## ZrO2:Ti (Pca2₁, Ti on 12.5% of cation sites), coherently strained (001) film, -2% biaxial, disorder represented by one Zr28Ti4O64 quasirandom cell, single ferroelectric domain, 1-axis long, 3-axis parallel to the fluorite-referenced polarization
LDA results
remark: not checked against measurements
stiffness matrix element C44: 85 GPa
stiffness matrix element C55: 98 GPa
stiffness matrix element C66: 145 GPa

## polar orthorhombic (Pca21) HfO2 with Sc on 6.25% of the cation sites, compensating vacancies on 1.56% of the O sites and uncompensated vacancies on 3.12% of the O sites, stress-free, one quasi-random Hf30Sc2O61 cell, single domain, axis 1 the long one and 3 along the polarization as counted from fluorite
r2SCAN+rVV10 results
remark: not checked against measurements
stiffness matrix element C44: 89 GPa
stiffness matrix element C55: 89 GPa
stiffness matrix element C66: 124 GPa